Simulation summary

r2SCAN+rVV10 run on SrCa3Se4 (P4/mmm) finished: distance to the next valence band = 0.00 eV
r2SCAN meta-GGA run on Ti2Rh3Zn (P-3m1) finished: states at the Fermi level per eV per atom of its element (Ti 3d) = 1.23, states at the Fermi level per eV per atom of its element (Rh 4d) = 0.66, states at the Fermi level per eV per atom of its element (Zn 3d) = 0.008
r2SCAN+rVV10 run on La2ZnSnBi3 (P-4m2) finished: absorption of a small sphere in water (400 to 700 nm) = 13 μm²/μm³, absorption of a small sphere in water (700 to 1350 nm) = 8.2 μm²/μm³
r2SCAN meta-GGA run on Ti5ZnIn2 (I4/mmm) finished: shear modulus = 54.8 GPa, Young's modulus = 139 GPa, Poisson ratio = 0.27, density = 6.23 g/cm³, hydrostatic bulk modulus = 100 GPa, universal anisotropy index = 1.7
r2SCAN+rVV10 shifted to the HSE06 gap run on Na2LiBr3 (C2/m) finished: refractive index at long wavelengths = 1.73, electronic permittivity = 3.00, refractive index at 589 nm = 1.76, birefringence at long wavelengths = 0.001, birefringence at 589 nm = 0.001, Abbe number = 37
r2SCAN+U run on TmNiO3 (Pnma) finished: nearest neighbours (Ni–O) = 1.92 Å, nearest neighbours (Tm–O) = 2.20 Å
r2SCAN meta-GGA run on Sr2In4Ga3Al (P-4m2) finished: unscreened plasma energy of free electrons = 3.88 eV, least unscreened plasma energy over polarisations = 2.41 eV, lowest plasmon = 11.77 eV, sunlight absorbed by an opaque piece = 38 %, daylight through a 10 nm film = 14 %, width of hyperbolic range = 0.17 eV
r2SCAN meta-GGA run on Ag2S2O7 (P-1) finished: elastic constant (C45) = 1.0 GPa, elastic constant (C46) = -0.7 GPa, elastic constant (C56) = 4.8 GPa
r2SCAN+U run on V2OF5 (P1) finished: distance to the next valence band of its spin = 0.01 eV
r2SCAN meta-GGA run on Sr3Pt8Ge (R3m) finished: computed band gap = 0.0 eV
r2SCAN+rVV10 run on BiSc5Te4 (Immm) finished: elastic constant (C44) = 20.0 GPa, elastic constant (C55) = 74.1 GPa, elastic constant (C66) = 20.2 GPa
r2SCAN+rVV10 run on BaSrMnS3 (Cmcm) finished: volume = 27 Å³ per atom